Computed values

TaWMo3 [I4mm, tetragonal] / r2SCAN+SOC / DOS within ~0.4 eV of EF: 0.394 states/eV per atom
CoAl3 [P-1, triclinic], neutral aluminum vacancy (V_{Al}) (site 5 of 7), 32-site supercell / PBEsol / DOS within ~0.4 eV of EF: 0.386 states/eV per atom
TiMo5Al2 [P-4m2, tetragonal], neutral aluminum-on-titanium antisite (Al_{Ti}), 32-site supercell / r2SCAN+SOC / DOS within ~0.4 eV of EF: 0.571 states/eV per atom
CoPdNi2 [Cm], neutral Co-on-Pd antisite, 36-atom cell / r2SCAN+rVV10 / DOS within ~0.4 eV of EF: 1.034 states/eV per atom / spin polarization around the Fermi energy: -69.28 % / maximum atom-resolved spin moment: 2.138 Bohr magnetons
ordered Sn0.6Ge0.4 [C2, monoclinic] / vdW-DF3-opt1 / DOS within ~0.4 eV of EF: 0.114 states/eV per atom
MgTiPd [P4/nmm, tetragonal] / HSE03 (remark: doubtful) / DOS within ~0.4 eV of EF: 0.409 states/eV per atom
NbPd6Cu [P4/mmm, tetragonal], neutral niobium vacancy (V_{Nb}), 32-site supercell / PBEsol / DOS within ~0.4 eV of EF: 0.946 states/eV per atom
ZrNi2Si2 [I4/mmm, tetragonal], chromium substitutional on zirconium (Cr_{Zr}), substituted fraction x = 1/5 / r2SCAN+rVV10 / DOS within ~0.4 eV of EF: 0.558 states/eV per atom / spin polarization around the Fermi energy: 3.25 % / net magnetic moment of the simulation cell (spin only): 2.398 Bohr magnetons / maximum atom-resolved spin moment: 3.505 Bohr magnetons
ScRuSi [P-62m, hexagonal], tin substitutional on silicon (Sn_{Si}) (9-fold site), substituted fraction x = 1/9 / HSE06 / DOS within ~0.4 eV of EF: 0.149 states/eV per atom
Ti3FeAl3Si2 [P-62m, hexagonal] / SCAN / DOS within ~0.4 eV of EF: 0.672 states/eV per atom
Fe2Rh8PtAuGa4 [I4/mmm, tetragonal] / HSE12s (remark: doubtful: it relaxed to a cell whose proportions differ from the given one's by over 8%) / DOS within ~0.4 eV of EF: 0.264 states/eV per atom / spin polarization around the Fermi energy: -20.33 % / maximum atom-resolved spin moment: 3.816 Bohr magnetons
AuB [Fmmm] / MVS / DOS within ~0.4 eV of EF: 0.250 states/eV per atom